1. zircon-type HfSiO4, manganese substitutional on hafnium, charge +2, spin 5/2, about Cs symmetry, nucleus: Mn with 6 O at 1.85 to 2.07 Å, part of the defect and with the most spin: DD-PBE0 on HSE06 geometries (remark: not checked against measurements) nuclear quadrupole coupling constant of ⁵⁵Mn 23.1 MHz
2. rhombohedral LaAlO3, defect pair of the oxygen vacancy and a magnesium substitutional on aluminum, net charge +1 e: r²SCAN (remark: such values missed their lab check) average initial-state O 1s core-level shift (CLS, binding-energy scale) from pristine bulk for 2 atoms in the shell 2.1 Å from the defect center, lower in value of the shell's 2 environments -0.06 eV, initial-state O 1s core-level binding energy shift relative to the pristine crystal, averaged over 2 atoms at 2.1 Å from the defect center (higher value of 2 inequivalent site types at that distance) 0.01 eV, initial-state O 1s core-level binding energy shift relative to the pristine crystal for an atom 2.9 Å from the defect center -0.10 eV, initial-state O 1s core-level binding energy shift relative to the pristine crystal for an atom 3.2 Å from the defect center 0.41 eV, initial-state O 1s ΔBE referenced to the defect-free host (1 atom, distance to defect center 3.3 Å, algebraic minimum over 2 nonequivalent sites at that distance) 0.39 eV, initial-state chemical shift of the oxygen 1s binding energy, referenced to the perfect lattice, for the atom with the higher value of 2 distinct kinds lying 3.3 Å from the centre of the defect 0.47 eV
3. protonolysis reaction Ta(CH3O)2I3(g) + CH3OH(g) → Ta(CH3O)3I2(g) + HI(g): PBE0-D3(BJ)//ωB97X-D3(BJ) (remark: the same calculation in ωB97M-V missed its lab check on activation energies) ΔH‡ (298 K, singlet path, vs. separated reactants) -2.9 kJ mol⁻¹
4. amorphous In-Ga-Zn oxide (In:Ga:Zn = 3:2:1), In atom (bonded to 6 O at 2.10 to 2.25 Å), defect-free, quenched sample 4: LAK on r2SCAN geometries (remark: such values missed their lab check, which had only other elements; a learned potential made the glass) C_Q (e²qQ/h) of ¹¹⁵In -167 MHz